Compound  Symmetry  Functional  Formation energy per atom [eV/atom]  measured
Al5Sb4P  No. 82  r2SCAN+rVV10  -0.32  -
Ti5Cr2C7  No. 2  r²SCAN  -0.65  -
Fe3WO6  No. 148  r2SCAN+U  -1.75  -
Ba(IO3)2  No. 147  r²SCAN  -1.10  Ba(IO3)2 (monoclinic, C2/c): formation enthalpy = -1048 kJ/mol